Simulation summary

Compound	Space group	System	Functional	Remark	Result
CuHf2Ge4	Cmcm, #63	r²SCAN geometry, c < a < b setting	DFT-HSE06	-	mean Fermi velocity 7.37 ×10⁵ m/s
α-quartz SiO2	P3221	Y on Si's site, charge +1, spin 1, about C1 symmetry, nucleus: Si with 4 O at 1.59 to 1.67 Å, 3.94 Å from the atom with the most spin	DD-PBE0 on HSE06 geometries	a lower, rearranged state exists; the isotropic part lacks core polarization	isotropic ²⁹Si hyperfine coupling a 20.1 MHz; axial ²⁹Si hyperfine coupling b (A∥ = a + 2b) -0.57 MHz
wurtzite GaN	P63mc	vacancy of N, charge +2, spin 1/2, about C3v symmetry, nucleus: Ga with 4 N at 1.93 to 2.00 Å, 5.3 Å from the atom with the most spin, mean of 3 alike	DD-PBE0 on HSE06 geometries	this charge is never the stable one; rough, as it's sensitive to the k-mesh; the isotropic part lacks core polarization	isotropic ⁶⁹Ga hyperfine coupling a 19.2 MHz; axial ⁶⁹Ga hyperfine coupling b (A∥ = a + 2b) 1.24 MHz
O-site N dopant in a-In2O3	-	O site, originally CN = 3 with r(O–In) = 2.09, 2.14, 2.17 Å	HISS	a learned potential made the glass; not checked against measurements, and a related check on crystals missed; one site in one model	reaction energy of filling the O vacancy (negative if favourable) (from ½N2, charge +2 when empty and -1 when filled, Fermi level at the conduction band minimum) 2.13 eV